crystal & symmetry & theory & ΔH$_{f}$ [eV/atom] & experiment \\
\hline
Sc$_{5}$Ru & Cmmm & DFT-r2SCAN & -0.09 & - \\
Li$_{3}$Zn$_{2}$Sn$_{4}$ & P6$_{3}$/mmc & r²SCAN+rVV10 & -0.28 & - \\
DyCuOSe & P4/nmm & DFT-r2SCAN & -2.21 & - \\
GdZn$_{2}$ & Imma & DFT-r2SCAN & -0.41 & - \\
gamma-MoC & - & DFT-r2SCAN & -0.16 & formation enthalpy = -8.4 kJ/mol (simple hexagonal, 298 K) \\
ZrCuGe$_{2}$ & P4/nmm & DFT-r2SCAN & -0.51 & - \\
CsO3 & P21/c & DFT-r2SCAN & -0.67 & - \\
LiAlSnS$_{4}$ & Imma & rev-vdW-DF2 & -0.97 & - \\
RbNaCd$_{3}$O$_{4}$ & Cm & DFT-r2SCAN & -1.28 & - \\
Pd$_{5}$AlP & P4/mmm & DFT-r2SCAN & -0.68 & - \\
CaAg$_{3}$Ga$_{2}$ & Cmmm & DFT-r2SCAN & -0.25 & - \\
Tb$_{2}$Ni$_{3}$B$_{6}$ & Cmmm & DFT-r2SCAN & -0.61 & - \\
MgNiCu & Cmcm & DFT-r2SCAN & -0.05 & - \\
AgTaWO$_{6}$ & R3 & r²SCAN+rVV10 & -2.28 & - \\
HoCoSi2 & Cmcm & DFT-r2SCAN & -0.76 & - \\
NbNi$_{2}$Te$_{3}$ & P2$_{1}$/m & r²SCAN+rVV10 & -0.42 & - \\
ThCo$_{2}$Ga$_{3}$ & P6/mmm & DFT-r2SCAN & -0.39 & - \\
Ruddlesden–Popper Sr$_{3}$Ti$_{2}$O$_{7}$ & I4/mmm & DFT-PBEsol & -3.20 & - \\
FeNiAs$_{4}$ & P2$_{1}$/c & DFT-r2SCAN & -0.20 & - \\
inverse spinel MgIn$_{2}$O$_{4}$ & Imma & DFT-r2SCAN & -2.15 & - \\
Ba2Cd2Bi3 & C2/m & r²SCAN+rVV10 & -0.74 & - \\
SrZrGe$_{2}$O$_{7}$ & C2 & DFT-r2SCAN & -2.66 & - \\
Cu$_{2}$Ga$_{2}$Te$_{3}$S & C2 & DFT-HSE06 & -0.47 & - \\
ordered Hg$_{0.5}$Zn$_{0.5}$S & P$\bar{4}$m2 & r²SCAN+rVV10 & -0.57 & - \\
2H-AgNiO2 & P63/mmc & DFT-r2SCAN & -0.81 & - \\
Rb$_{2}$Mo(O$_{2}$)$_{4}$ & P2$_{1}$/c & r²SCANh & -1.14 & - \\
Au2TeS & Cm & r²SCAN+D4 & -0.08 & - \\
Al$_{2}$Ge$_{2}$O$_{7}$ & C2/c & r²SCANh & -2.50 & - \\
Na$_{2}$MgSn$_{2}$S$_{6}$ & C2/m & r²SCAN+rVV10 & -1.04 & - \\
Ba$_{6}$ThO$_{8}$ & Fm$\bar{3}$m & DFT-HSE06 & -2.84 & - \\
Co6InGa5 & P-3m1 & DFT-r2SCAN & -0.09 & - \\
MoCoB$_{2}$ & Pnma & DFT-PBEsol & -0.47 & - \\